Simulation summary

According to LAK on r²SCAN geometries, a Zn atom (neighbours O at 1.93, 1.99 and 2.02 Å; nearest metal In at 2.80 Å; 1.91 Å from the defect) at an O vacancy (charge +1; the missing O was bonded to 4 Zn; nearest metals Zn at 1.9 Å, Zn at 1.9 Å, Zn at 2.0 Å, Zn at 2.4 Å and Zn at 3.4 Å) in a-InZnO (In:Zn = 1:2) (remark: not checked against measurements; a learned potential made the glass; it may ionize in a larger cell; the isotropic part lacks core polarization; this form is never the stable one in HSE06) has an isotropic ⁶⁷Zn hyperfine coupling of 99.0 MHz, a principal ⁶⁷Zn hyperfine value (smallest in size) of 93.0 MHz, a principal ⁶⁷Zn hyperfine value (middle in size) of 95.0 MHz and a principal ⁶⁷Zn hyperfine value (largest in size) of 109 MHz. According to DFT (PBEsol), TiO$_2$ (rutile) (single-domain (001) film, -1% epitaxial strain, P42/mnm phase, parent rutile axes a ≤ b, T = 0 K, fixed strain) (remark: the same calculation in r2SCAN+rVV10 missed its lab check; functionals disagree over twofold along one direction; undoped rutile TiO2 comes out much too soft) has a mean static permittivity of 410, a static permittivity normal to the film of 670, a static permittivity along a of 278, a static permittivity along b of 278 and a static permittivity along c of 670. According to r²SCAN+rVV10, the reaction Si-N + NH3 → Si-NH2 + H-N of one molecule with one Si-N bond in amorphous Si4O5N2 (at one 1.84 Å bond picked for a low transition state and for a low product, with the attacked Si bonded to 3 O and 1 N, and the leaving N to 3 Si at angles of 110° and 142° to the bond, in the product) (remark: a learned potential made the glass; the molecule falls apart with no barrier) has a Bader charge of the attacked Si of 3.23 e, a Bader charge of the leaving N of -2.08 e, a Bader charge of the molecule's N of -1.66 e and a Bader charge of the transferred H of 0.51 e. According to rev-vdW-DF2, Ru_3 on clean α-Al$_2$O$_3$(0001) (putative global minimum, unreacted with the surface) (remark: the same calculation in r2SCAN+rVV10 missed its lab check; the flat form isn't level) has a binding energy per atom against isolated adatoms (positive if bound) of 1.85 eV, an energy to detach one atom as an isolated adatom of 2.59 eV, an energy per atom relative to the bulk metal of 3.27 eV and a binding energy per atom against free atoms (positive if bound) of 3.89 eV.